Q: What does RPBE//rev-vdW-DF2 give for the CN/ZrSi2(021) adlayer (Si-terminated substrate, axes c < a < b) (periodic surface cell of 0.92 square nanometres) (remark: not checked against measurements; the surface itself rearranges; may be far too high, as forms that rebuild the surface were set aside)?
A: The E_f/adsorbate (mean) at 15.3 per nm², gas references CH4, NH3 and H2 is 3.03 eV.